{"formula": "ordered BaTe0.75Se0.25", "sg": "Cmmm", "case": "electrons in the conduction band", "xc": "r²SCAN + SOC", "(PF/τ)_max (300 K) [×10¹⁰ W/(m K² s)]": 10, "(PF/τ)_max (600 K) [×10¹⁰ W/(m K² s)]": 29, "(PF/τ)_max (900 K) [×10¹⁰ W/(m K² s)]": 52}